Simulation summary

compound & space group & method & result \\
\hline
TiTa$_{2}$Mo & #216 & r2SCAN & density 12.34 g/cm3; average nearest-neighbor distance ⟨d$_{NN}$⟩ 2.806 Å; cell length a 6.481 Å; shortest Mo–X distance (X any atom) 2.806 Å \\
Ti$_{3}$Pt$_{5}$ & #10 & r2SCAN & density 15.23 g/cm3; average nearest-neighbor distance ⟨d$_{NN}$⟩ 2.716 Å; cell length a 5.561 Å; length of lattice vector b 3.942 Å; unit-cell parameter c 5.565 Å; conventional unit cell angle β 90.79 degrees \\
ScHf$_{4}$Tl$_{5}$ & #123 & PBEsol & density 13.75 g/cm3; average nearest-neighbor distance ⟨d$_{NN}$⟩ 3.100 Å; cell length a 3.155 Å; unit-cell parameter c 21.60 Å; mean distance between the hafnium site and the 12 closest atoms 3.123 Å \\
HfGeO$_{4}$ & #59 & r2SCAN & density 8.261 g/cm3; average nearest-neighbor distance ⟨d$_{NN}$⟩ 1.924 Å; cell length a 3.265 Å; length of lattice vector b 3.563 Å; unit-cell parameter c 10.89 Å; mean distance between the germanium site and the 4 closest atoms 1.895 Å \\